Simulation summary

According to PBEsol, Ba2SrCaO8 [Immm] (remark: doubtful: the cell and its end members may not have kept one structure) has an alloy formation enthalpy from the Cmmm parent compounds BaSrO4 and BaCaO4 of -5.006 meV/atom.